Compound & Space group & System & Functional & Result \\
\hline
trigonal lead zinc fluoride (Pb$_{2}$ZnF$_{6}$) & #159 & - & PBEsol & net spin moment 0.0 Bohr magnetons per atom \\
tetragonal B$_{2}$Mn$_{4}$MoSi & #140 & - & r2SCAN & largest local moment 2.79 μB; magnetization 0.00 T; spin polarization ratio at the Fermi energy (absolute value) 0.0 %; energy by which FM order is favored over the best competing order -6 meV per magnetic atom \\
tetragonal BaHSbZn & #129 & treated as non-magnetic & PBE & volume per atom 24 Å³/atom \\
cubic lanthanum magnesium oxide (La$_{3}$MgO) & #221 & - & r2SCAN & ΔE$_{f}$ -1.3 eV/atom \\
cubic potassium technetium chloride (K$_{2}$TcCl$_{6}$) & #225 & - & HSE06+D3 & largest local moment 2.10 μB; magnetization 0.00 T; energy by which FM order is favored over the best competing order -10 meV per magnetic atom \\
tetragonal gold uranium selenide (AuUSe) & #129 & - & PBE & net spin moment 1.0 Bohr magnetons per atom \\
Pt2ZrGa & P63/mmc & - & PBE & net spin moment 0.0 Bohr magnetons per atom \\
CsCl-type AlSc & - & (100) facet & r2SCAN & surface formation energy 1.6 J/m^2 \\
hexagonal lanthanum zinc silicide (La$_{2}$ZnSi$_{3}$) & #191 & - & r2SCAN & density ρ 5.40 g/cm^3; formation energy with respect to competing phases -4 meV atom⁻¹; crystal binding energy relative to isolated atoms 4.65 eV/atom; density of states at the Fermi energy 0.27 per eV per atom \\
trigonal As$_{2}$BrK$_{5}$Zn & #156 & - & r2SCAN & volume per atom 36 Å³/atom \\
Ti2O3(SO4) & F222 & - & HSE06 & calculated E$_{g}$^dir 5.17 eV; density ρ 2.23 g/cm^3; formation energy with respect to competing phases 15 meV atom⁻¹ \\
tetragonal F$_{2}$HfNiO$_{2}$ & #109 & - & r2SCAN+U & net spin moment 0.0 Bohr magnetons per atom \\